Simulation summary

AlTaO$_4$ (I4$_1$md) by DFT (r2SCAN) -> shear modulus of elasticity 129 GPa, elastic modulus 328 GPa
ZrTi3N4 (Cmmm) by DFT (PBEsol) -> calculated density 6.06 g/cc, energy relative to the most stable decomposition products 49 meV/atom, density of states at the Fermi level 0.41 per eV per atom
NiCuSb$_2$(10-10) (P-3m1) by the study of adsorption in HSE06 (starting from r2SCAN's structures) -> HSE06 adsorption energy of N 2.35 eV
Ba2TiO4 (P21/c) by DD-r2SCANH with spin-orbit coupling -> calculated energy gap 7.01 eV
Cu$_3$Sn(010) (Cmcm) by DFT (r2SCAN) -> E$_{ads}$(H) from r2SCAN -0.398 eV
LaRu$_4$B$_4$(110) (P4$_2$/n) by DFT (r2SCAN) (remark: on (110), with the saddle 0.76 eV below the gas) -> activation barrier E$_a$ for dissociative adsorption of H$_2$O(g) calculated with the r2SCAN functional 0.00 eV
Ag$_2$MgSiS$_4$ (I-42m) by r2SCAN+rVV10 -> mean atomic volume 21.4 Å3/atom
SrCu2Sb2 (P4/nmm) by DFT (r2SCAN) -> shear modulus of elasticity 23 GPa, elastic modulus 61 GPa
In$_5$As$_3$S$_3$(010) (Cm) by r2SCAN+rVV10 -> valence band maximum below the vacuum level 5.92 eV
BaPbCl$_2$F$_2$(110) (P4mm) by DFT (r2SCAN) -> surface formation energy 0.40 J m-2
ZnBeTe$_2$ (P-4m2) by DFT (r2SCAN) -> calculated density 5.35 g/cc, energy relative to the most stable decomposition products 19 meV/atom, cohesive energy 2.95 eV/atom
Sc$_6$GeSe$_5$ (C2/m) by r2SCAN+rVV10 -> calculated density 5.02 g/cc, energy relative to the most stable decomposition products 1 meV/atom, cohesive energy 5.32 eV/atom, density of states at the Fermi level 0.50 per eV per atom
Ga3AlN4 (Pm) by hybrid DFT (HSE06) -> total magnetic moment per atom 0.00 Bohr magnetons per atom
ordered Cd$_{0.25}$Zn$_{0.75}$Se (I-42m) by DFT (r2SCAN) -> r2SCAN-calculated ε$_{inf}$ 6.45
Ba$_2$Zn$_2$(PO$_4$)$_2$(SeO$_3$) (P2$_1$/c) by r2SCAN+U ΔSCF, scaled to measurement -> estimated position of the lowest-energy 4f–5d absorption of trivalent cerium 4.28 eV
BaRu$_2$Sb$_2$ (I4/mmm) by DFT (r2SCAN) -> bulk modulus 63 GPa
Cr$_5$Si(100) (Cmmm), no spin by DFT (r2SCAN) -> work function φ 4.94 eV
AcAu3Ge (I4mm), (112) surface by DFT (r2SCAN) (remark: on the Ge side of (112), with the saddle 0.32 eV below the gas) -> activation barrier E$_a$ for dissociative adsorption of H$_2$O(g) calculated with the r2SCAN functional 0.00 eV
TaAl15C8 (P3m1) by r2SCANh -> calculated energy gap 0.00 eV
Ta$_2$Si(101) (Fddd) by DFT (r2SCAN) -> surface formation energy 2.66 J m-2
Ca$_2$Ga$_2$Se$_2$S$_3$ (P1) by hybrid DFT (HSE06) -> formation energy -1.31 eV/atom
BaSbF$_5$ (Pbcm) by r2SCAN+rVV10 -> bulk modulus 32 GPa
Zr$_3$Te (I-4) by r2SCAN+rVV10 -> shear modulus of elasticity 44 GPa, elastic modulus 117 GPa
La₃ZnAlS₇ (No. 173), (20-21) facet by DFT (r2SCAN) -> surface formation energy 0.70 J m-2
AgMg$_2$AlS$_4$(120) (Pmn2$_1$) by r2SCAN+rVV10 -> surface formation energy 0.67 J m-2
Y2MgSe4 (Fd-3m), (111) surface by r2SCAN+rVV10 -> surface formation energy 0.80 J m-2
GaSnO(BO$_3$) (Pnma) by DFT (r2SCAN) -> bulk modulus 89 GPa
Hg7Cd8RuSe8S8 (P1) by r2SCAN+rVV10 -> formation energy -0.43 eV/atom
Sr$_2$NiGa (R3m) by r2SCAN+rVV10 -> IP of the freestanding monolayer 2.84 eV, vacuum level offset ΔE$_{vac}$ between the two sides of an isolated layer 0.00 eV, calculated ΔE$_g$ (free-standing 1L − bulk) 0.00 eV, isolated-layer net areal moment density m/A 2.5 μB per nm², E$_{exfol}$ 43.4 meV Å⁻²
ordered HgTe$_{0.5}$S$_{0.5}$(120) (Pna2$_1$) by r2SCAN+rVV10 -> surface formation energy 0.26 J m-2
La2MgGeO6 (R-3), (10-14) surface by the study of adsorption in HSE06+D4 (starting from r2SCAN's structures) -> OH adsorption energy (HSE06+D4) 1.18 eV
CuInTeS (I212121) by r2SCAN+rVV10 -> bulk modulus 62 GPa